Calculated properties

| Crystal | Space group | Theory | Remark | Formation enthalpy [eV per atom] |
|---|---|---|---|---|
| Hf2S8TiZr | P2/m | PBE+D3(BJ) | - | -1.61 |
| Ca4Si6BC | R3 | PBEsol | doubtful: it includes the strain energy of another functional's geometry | -0.24 |